Simulation summary

C16H10ZnN4O2 (space group #2), under 3 GPa pressure by PBEsol+D3(BJ) → directional harmonic mean hole mass ⟨1/m_h*⟩⁻¹ 1.834 mₑ
Ge3Cl4Br2 (space group #164), in the unit cell of Sn3Cl4Br2 by GLLB-SC → electron effective mass m* 0.75 mₑ
tetragonal rutile stannic oxide by DFT (LDA) (remark: doubtful: it includes the strain energy of another functional's geometry) → enthalpy of formation -2.04 eV/atom [measured: formation enthalpy -2.01 eV/atom (tetragonal, 293 K)]
C8H10P2 (space group #14), under 2 GPa pressure by r2SCAN+D3(BJ)-ATM (remark: doubtful) → electron effective mass m* 1.60 mₑ
Zn2ScPN4 (space group #82), in the unit cell of Zn2GaPN4 by DFT-HSE06 → computed lowest direct bandgap 4.423 eV
Mg6LaSc (space group #123) by PET-OMAD-S (machine-learned potential) (remark: without LO-TO splitting) → top zone-centre optical mode 244 cm^-1
MgPd2Ag (space group #123) by AM05 → mean density of states in a window of roughly ±0.2 eV centred on E_F 0.345 states/eV per atom, mean Fermi speed 6.452 10⁵ m/s, polycrystalline shear modulus in the Voigt-Reuss-Hill approximation 43.86 GPa, Young's modulus (Voigt–Reuss–Hill average) 118.2 GPa, elastic modulus C11 174.5 GPa, elastic modulus C12 85.00 GPa
ordered Cd0.2Zn0.8S0.4Se0.6 (space group #160), under biaxial strain of +1.2% in the (0001) plane by PET-OMat-S (machine-learned potential) → cell volume per atom 23.8 Å3/atom
Bi4SnSe4 (space group #12) by PET-OMat-S (machine-learned potential) → lowest optical phonon frequency at Γ (imaginary shown as negative) -43.43 cm^-1
TaW2Ti4V2 (space group #12) by DFT-PBEsol → mean density of states in a window of roughly ±0.2 eV centred on E_F 1.367 states/eV per atom, polycrystalline shear modulus in the Voigt-Reuss-Hill approximation 60.54 GPa, Young's modulus (Voigt–Reuss–Hill average) 162.5 GPa, ν_VRH 0.342, longitudinal wave speed c_L in a polycrystal 5.029 km s⁻¹, aggregate shear-wave velocity V_S 2.463 km s⁻¹
CaAg6Ge2 (space group #123), under biaxial strain of -2% in the (001) plane by rev-vdW-DF2 → computed energy gap 0.00 eV
bismuthinite (bismuth trisulfide) (space group #62), +3% biaxial strain parallel to (100), zero out-of-plane strain by PET-OMAD-S+D3(BJ) (machine-learned potential) → E(ε) − E(0) 14.79 meV/atom, average in-plane normal stress (+ tensile, − compressive) 3.206 GPa